crystal & system & theory & ¹⁴N principal hyperfine coupling constant (smallest in magnitude) [MHz] & nitrogen-14 hyperfine interaction tensor eigenvalue with the middle absolute value [MHz] & largest-magnitude principal component of the nitrogen-14 hyperfine interaction [MHz] & core spin-polarisation contribution to the ¹⁴N Fermi contact term [MHz] \\
\hline
aluminum nitride AlN & carbon–yttrium defect pair (CN–YAl), charge 0, spin 1/2, about C3v symmetry, nucleus: N with 4 Al at 1.92 to 1.95 Å and 1 Y at 2.98 Å, 5.2 Å from the atom with the most spin & HSE06 & 0.44 & 0.44 & 1.48 & -0.30 \\